First-principles data

We ran DFT (r2SCAN) on zinc substituted for silicon at the (131) twin boundary in C54-structured TiSi2 (one solute atom per 0.73 nm², Miller indices for the setting with short a, intermediate b and long c) (remark: not checked against measurements) and found that its segregation energy at the most stable site, relative to a substitutional site in bulk TiSi2 (negative = favorable segregation) is -0.57 eV.